TiTaAl4 (Amm2), -1% uniaxial strain along [010] / DFT (PBEsol) / longest distance from Ta to its first shell of neighbours 2.998 Å / mean transverse strain 0.277 %
TaSiCSn (Pmm2), -1% uniaxial strain along [001] / DFT (PBE) / longest distance from Ta to its first shell of neighbours 3.119 Å
TaRuRhCo (Pmmm), at 5 GPa / DFT (PBE) / longest distance from Ta to its first shell of neighbours 2.697 Å / change in volume -1.822 %
C3Nb2Ta (Immm), biaxial ε∥ = +0.5%, (001) plane / DFT (PBE) / longest distance from Ta to its first shell of neighbours 2.249 Å / strain normal to the (001) plane -0.293 %